When an O atom (bonded to 4 In; 3.32 Å from the defect) at interstitial H (charge +1; as a hydroxyl; nearest metals Ga at 2.4 Å, In at 2.6 Å, In at 2.6 Å, In at 2.9 Å and Ga at 3.2 Å) in amorphous In-Ga-Zn oxide (In:Ga:Zn = 4:1:1) is calculated with LAK on r2SCAN geometries (remark: such values missed their lab check; a learned potential made the glass), the quadrupole coupling C_Q of ¹⁷O is -2.17 MHz.

When Na adatom on free-standing 1L 1H-MoSe2 with one top-face Se atom exchanged for O (where it lands from above) is calculated with r2SCAN+rVV10, the Bader charge of Na is 0.92 e, the shortest Na-O distance is 2.18 Å and the shortest Na-Mo distance is 3.36 Å.

We ran HSE06 on r2SCAN geometries on SiGe (F-43m) at a substitutional Ga doping level of 7.3×10²⁰ cm⁻³ (Ge-site dopant fraction x = 3.12%) (ordered alloy, periodic array of neutral dopants, at the undoped r2SCAN lattice, no spin-orbit coupling) (remark: not checked against measurements) and found that its dopant scattering potential for holes (rms matrix element times cell volume, between states 0.57 Å⁻¹ apart and 0.34 eV from the band edge) is 60 eV Å³.

We ran CCSD(T)//ωB97X-D3(BJ) on the reaction Se(SH)2(g) + e⁻ → Se(SH)(g) + SH⁻(g) (remark: not checked against measurements) and found that its thermochemical threshold energy at 0 K is -0.13 eV.

When carbon atoms inserted at random interstitial positions in W (wolfram) (space group Im-3m) (6.0 per 100 lattice sites) is calculated with PBEsol, the density of states at the Fermi level is 0.51 states/(eV atom).

When Hf0.5Zr0.5O2 in the polar orthorhombic Pca2_1 structure with Al replacing 6.25% and Ge replacing 3.12% of the cations, charge-balanced by vacancies on 1.56% of the O sites (stress-free, one quasi-random Zr15Hf14Al2GeO63 cell, uniform polarization reversal through the tetragonal structure) is calculated with r2SCAN+rVV10 (remark: not checked against measurements; the tetragonal structure is distorted), the switching barrier is 54.1 meV per formula unit, the energy of the reversed state relative to the start, with the dopants left in place is 50.0 meV per formula unit and the spontaneous polarization (half the charge switched along c) is 38.3 μC/cm².

We ran transition-state theory with Eckart tunneling on r2SCAN-D4//ωB97X-D3(BJ) on the formation of AlF2 and SiH3F from AlF3 and SiH3 via gas-phase abstraction and found that its log10 of the rate constant in cm³ molecule⁻¹ s⁻¹ (100 °C, high-pressure limit) is -12.8, its log10 of the rate constant in cm³ molecule⁻¹ s⁻¹ (200 °C, high-pressure limit) is -12.8, its log10 of the rate constant in cm³ molecule⁻¹ s⁻¹ (300 °C, high-pressure limit) is -12.7 and its log10 of the rate constant in cm³ molecule⁻¹ s⁻¹ (400 °C, high-pressure limit) is -12.7.

When an adlayer of IrCp on Ir(211) (1.09 nm² cell) is calculated with RPBE//rev-vdW-DF2 (remark: not checked against measurements), the mean formation energy per adsorbate (0.9 per nm², against Ir(s), CH4(g) and H2(g)) is 5.22 eV, the mean formation energy per adsorbate (1.8 per nm², against Ir(s), CH4(g) and H2(g)) is 5.35 eV, the mean formation energy per adsorbate (2.7 per nm², against Ir(s), CH4(g) and H2(g)) is 5.71 eV and the mean formation energy per adsorbate (3.7 per nm², against Ir(s), CH4(g) and H2(g)) is 6.29 eV.